compound; space group; method; result
intermetallic La7Co2Sn3; Cmmm; r2SCAN; volume per atom 29.6 Å3/atom
KMgAuTe2; Cmme; r²SCAN+rVV10; heat of formation -0.81 eV/atom
Zr6C2NS3; C2/m; r2SCAN; "stiffness matrix element C44 110 GPa; stiffness matrix element C55 109 GPa; stiffness matrix element C66 91.4 GPa; stiffness matrix element C15 -28.9 GPa; stiffness matrix element C25 29.3 GPa; stiffness matrix element C35 0.7 GPa"
Ag3AsO4; P-43n; HSE06 with spin–orbit coupling; electron band mass 0.33 m₀
intermetallic V2MoRh; P4/mmm; r²SCAN with spin–orbit coupling; "magnetic anisotropy constant K -0.33 MJ/m³; magnetic anisotropy energy (MAE) -0.038 meV per magnetic atom; μ₀M_spin 0.21 T"
yttrium platinum germanide (YPtGe); P-6m2; r2SCAN; "Ge 4p orbital occupancy per atom 3.0; occupied Ge 4p band centre relative to EF -3.18 eV"
intermetallic Li2MgPb; Fm-3m; r2SCAN; "real dielectric function ε1(633 nm) 36; imaginary relative permittivity (2nk) at 633 nm 32"
intermetallic Y3Mg3RhAl2; P-62m; r2SCAN; "avg. Bader vol. (Y) 18.4 Å³; avg. Bader vol. (Mg) 8.1 Å³; avg. Bader vol. (Rh) 44.8 Å³; avg. Bader vol. (Al) 40.6 Å³"
MoPt2GeSi2; Pmc2_1; r2SCAN; "interband ε2 at 3 eV 17; interband ε2 at 5 eV 14"
sodium hafnium iodide (Na2HfI6); R-3; r²SCAN+rVV10; energy separation ΔE to the next valence band 0.11 eV
C10H10ClNO3; P-1; r²SCAN+rVV10; "effective hole mass at 5 degrees from the direction perpendicular to the a–c plane 5.5 m₀; m* of holes at 10° from the a-axis 11 m₀; hole effective mass mh* at 10° from the (001) normal 20 m₀"
intermetallic Sc5Mg2Cu2In; P4/mbm; r2SCAN; heat of formation -0.19 eV/atom